| compound | system | method | remark | minimum He ion energy to give the threshold recoil [eV] | minimum Ne ion energy to give the threshold recoil [eV] | minimum Ar ion energy to give the threshold recoil [eV] | minimum Kr ion energy to give the threshold recoil [eV] | minimum Xe ion energy to give the threshold recoil [eV] | minimum electron energy to give the threshold recoil [keV] |
|---|---|---|---|---|---|---|---|---|---|
| clean Cu(111) surface after addition of 6.1 N/nm² | recoil ejection of N from the surface, N bonded to 4 Cu atoms of the slab and 0.16 Å lower than the highest atom, initial velocity along the outward normal, 0.66 nm² supercell, T = 0 K | r2SCAN molecular dynamics | this method missed its lab check on differences between elements' cohesive energies; from the kinematics of one elastic head-on hit from behind, so not a sputtering threshold | 8.71 | 6.22 | 7.83 | 12.3 | 17.3 | 37.1 |
| clean Al(110) surface after addition of 8.9 Br/nm² | recoil ejection of Br from the surface, 0.90 nm² slab at 0 K, outermost Br launched along the outward normal, 1 bond to substrate Al | r2SCAN molecular dynamics | this method missed its lab check on differences between elements' cohesive energies; from the kinematics of one elastic head-on hit from behind, so not a sputtering threshold | 14.5 | 4.09 | 2.97 | 2.64 | 2.80 | 88.4 |
| aminated monoclinic HfO2(001), with 3.8 bridging NH2 and 3.8 bridging OH per nm², then modified (NH2 replaced by Br: 2.8 per nm²) | recoil ejection of Br from the surface, Br bonded to 2 Hf atoms of the slab and 0.15 Å lower than the highest atom, initial velocity along the outward normal, 1.06 nm² supercell, T = 0 K | r2SCAN molecular dynamics | not checked against measurements; it probably comes clear as an ion, and the cost of making it neutral is counted; from the kinematics of one elastic head-on hit from behind, so not a sputtering threshold | 32.5 | 9.16 | 6.64 | 5.90 | 6.27 | 182 |
| initially bare TiN(111), ending in Ti, then modified (N replaced by 3 Cl: 1.1 per nm²) | recoil ejection of Cl from the surface, outward normal impulse on an outermost chlorine atom bound to the surface via 3 titanium neighbors, 0.93 nm² simulation cell at 0 K | r2SCAN molecular dynamics | not checked against measurements; from the kinematics of one elastic head-on hit from behind, so not a sputtering threshold | 14.3 | 5.65 | 5.25 | 6.26 | 7.81 | 78.4 |